We ran r²SCAN on a carbon interstitial (C_{i}) in ordered Ga0.125Al0.875N (Cm) (alloy with an ordered atomic arrangement) (remark: this charge state isn't settled) and found that its nearest-neighbour C–N distance, charge state 0 is 1.31 Å.
We ran r2SCAN ΔSCF on HSE06 geometries on a Zn atom (bonded to 1 H at 1.68 Å and 3 O at 1.92 to 2.06 Å; bonded to the added H; 0.3 Å into the amorphous InGa3Zn2O8 from the interface) at an O vacancy with added 2 H (charge +2; 0.9 Å into the amorphous InGa3Zn2O8 from the interface) in a stack of a-Al2O3 on a-InGa3Zn2O8 (remark: atoms' shifts narrowly missed their lab check; one small model of the interface; includes a wider rearrangement of the stack) and found that its EB(Zn 2p, with defect) − EB(Zn 2p, same atom without defect) is 0.87 eV.